{"compound": "Sc2Se", "space_group": "P63/mmc, #194", "system": "Cl_Se, 1 in 8", "method": "GGA-PBEsol", "average DOS within approximately ±0.4 eV of the Fermi level [states/eV per atom]": 1.265}
{"compound": "Zr6Ga2Al", "system": "(10-10) film, about 13 Å thick (on the ordered crystal's own axes)", "method": "HSE", "work function φ [eV]": 3.70}
{"compound": "Y2Ir4Ge3Si", "space_group": "P-4m2, #115", "system": "neutral V_Ir (site 1 of 3), 30-atom cell", "method": "HSE12s", "average DOS within approximately ±0.4 eV of the Fermi level [states/eV per atom]": 0.409}
{"compound": "Mg2AgF5", "space_group": "Cmcm, #63", "method": "HSE", "length of lattice vector a [Å]": 3.896, "lattice parameter b [Å]": 10.31, "cell parameter along the c axis [Å]": 10.10, "crystallographic density Dx [g cm⁻³]": 4.114, "mean nearest-neighbour distance [Å]": 2.040, "average nearest-neighbor distance around Mg (CN = 6) [Å]": 2.011}
{"compound": "LiVO2", "space_group": "I41/amd, #141", "system": "neutral Vac_O, 32-atom cell, from the pure elements", "method": "HSE", "remark": "doubtful: it includes the strain energy of another functional's geometry", "formation energy [eV]": 5.65}
{"compound": "PdAuSb2", "system": "(10-10) slab, about 15 Å thick", "method": "GGA-PBEsol", "average DOS within approximately ±0.2 eV of the Fermi level [states/eV per atom]": 0.461}
{"compound": "GdCuOSe (100) surface", "space_group": "P4/nmm, #129", "system": "5.8 Å film", "method": "HISS", "E_vac − E_CBM [eV]": 2.56}
{"compound": "Zr2Zn2GaAl (11-20) surface", "space_group": "P-6m2, #187", "system": "8.5 Å film", "method": "rev-vdW-DF2", "average DOS within approximately ±0.2 eV of the Fermi level [states/eV per atom]": 0.626}
{"compound": "GaAlAs2", "space_group": "P1, #1", "system": "neutral Ga_i, 24-atom cell, from the pure elements", "method": "GGA-PBEsol", "remark": "doubtful", "formation energy [eV]": 2.43}
{"compound": "Sr2MgRh4As3", "space_group": "C222", "system": "Au substituting for Rh (site 2 of 3), 1 in 12", "method": "r2SCAN+SOC", "remark": "doubtful: it includes the strain energy of another functional's geometry", "ΔE_sub [eV]": 1.28}
{"compound": "V5Pd", "space_group": "Cmmm, #65", "method": "r²SCAN", "average DOS within approximately ±0.4 eV of the Fermi level [states/eV per atom]": 0.986}
{"compound": "Ag3TeSe3Br", "space_group": "R3m, #160", "system": "Sb_Se, 1 in 12", "method": "GGA-PBEsol", "calculated E_gap (HOMO-LUMO) [eV]": 0.113}
{"compound": "WMo7N4", "space_group": "Pmm2, #25", "system": "neutral V_Mo (site 6 of 7), 24-atom cell, from the pure elements", "method": "OFR2", "remark": "doubtful: it includes the strain energy of another functional's geometry", "formation energy [eV]": 1.68}
{"compound": "Mg2Rh5B4", "space_group": "Fmmm", "system": "N substituting for B, 25% N", "method": "AM05", "average DOS within approximately ±0.4 eV of the Fermi level [states/eV per atom]": 0.352}
{"compound": "Nb5Se4", "space_group": "I4/m", "system": "(110) surface, 20.9 Å film", "method": "r²SCAN", "mean nearest-neighbour distance [Å]": 2.655, "distance between the top and bottom atomic planes of the slab [Å]": 18.84, "minimum nearest-neighbour distance [Å]": 2.604}
{"compound": "MgIrO4", "space_group": "Pnc2, #30", "system": "S_O (next to 2 Ir and 1 Mg), 1 in 16", "method": "r²SCAN", "remark": "doubtful", "ΔE_sub [eV]": 1.78}
{"compound": "Fe2Co2PtNi3", "space_group": "Pmm2, #25", "method": "r²SCAN", "length of lattice vector a [Å]": 3.608, "lattice parameter b [Å]": 3.620, "cell parameter along the c axis [Å]": 7.104}
{"compound": "CdSnZnO3 (010) surface", "space_group": "P21/m, #11", "system": "8.8 Å film", "method": "HISS", "E_vac − E_CBM [eV]": 3.66}
{"compound": "Sr2Pt4NiGe3", "space_group": "P-4m2, #115", "method": "HSE", "bulk modulus [GPa]": 114}
{"compound": "Li4H16As3PC4O12", "space_group": "P1", "method": "rVV10", "remark": "doubtful: the cell isn't fully relaxed", "average volume per atom [Å^3/atom]": 10.4}
{"compound": "NiRhF6", "space_group": "R-3", "system": "neutral F interstitial, 32-atom cell", "method": "r2SCAN+rVV10", "calculated largest eigenvalue gap in the neighborhood of the Fermi level [eV]": 0.936, "calculated E_gap (HOMO-LUMO) [eV]": 0.133}
{"compound": "CsLaPbF6", "space_group": "P3", "system": "neutral H interstitial, 27-atom cell", "method": "GGA-PBEsol", "net spin magnetisation per cell [μ_B]": 1, "largest local spin magnetic moment μ_spin [μ_B]": 0.115}
{"compound": "hexagonal MnCoGe", "system": "Bi_Mn, 1 in 12", "method": "SevenNet-l3i5 (machine-learned potential)", "ΔE_sub [eV]": 3.08}
{"compound": "ScIn2N3", "space_group": "P3m1, #156", "method": "TM", "calculated largest eigenvalue gap in the neighborhood of the Fermi level [eV]": 0.653, "calculated E_gap (HOMO-LUMO) [eV]": 0.653}
{"compound": "Hf4MoPd (110) surface", "space_group": "P4/mmm, #123", "system": "9.4 Å film", "method": "r2SCAN+SOC", "calculated VBM–CBM gap [eV]": 0.00}
{"compound": "PtPdNi2 (11-20) surface", "space_group": "R-3m, #166", "system": "5.3 Å film", "method": "r²SCAN", "mean nearest-neighbour distance [Å]": 2.471, "distance between the top and bottom atomic planes of the slab [Å]": 4.160, "minimum nearest-neighbour distance [Å]": 2.352}
{"compound": "Hf3Cu6Ga5", "space_group": "C2/m, #12", "system": "neutral V_Ga (5-fold site), 28-atom cell, from the pure elements", "method": "optPBE-vdW", "remark": "doubtful: it includes the strain energy of another functional's geometry", "formation energy [eV]": 1.48}
{"compound": "CdHgZn2Se4", "space_group": "P1, #1", "system": "neutral Cd_Hg, 32-atom cell", "method": "r²SCAN", "mean outward NN displacement Δr around the defect [Å]": -0.018, "maximum atomic displacement in the host lattice [Å]": 0.037}
{"compound": "CaMg3Ti4O12", "space_group": "Pm, #6", "method": "BEEF-vdW", "average volume per atom [Å^3/atom]": 10.6}
{"compound": "InVO4", "space_group": "Pnc2, #30", "system": "neutral Vac_V, 24-atom cell", "method": "DD-PBE0", "calculated largest eigenvalue gap in the neighborhood of the Fermi level [eV]": 0.972, "calculated E_gap (HOMO-LUMO) [eV]": 0.967, "net spin magnetisation per cell [μ_B]": 5, "largest local spin magnetic moment μ_spin [μ_B]": 0.756}
{"compound": "PbCd2Sn2Te5", "space_group": "Cm, #8", "method": "r²SCAN", "remark": "doubtful: the cell and its end members may not have kept one structure", "mixing energy relative to PbSn4Te5 and PbCd4Te5 in the I4/m structure [meV atom⁻¹]": 3.520}
{"compound": "1T-PtS2", "space_group": "P-3m1", "system": "Fe substituting for Pt, 1 in 9", "method": "OFR2", "remark": "doubtful: the moment doesn't fit the electron count, so bands are partly filled on this k-mesh", "net spin magnetisation per cell [μ_B]": 1.478, "largest local spin magnetic moment μ_spin [μ_B]": 1.285}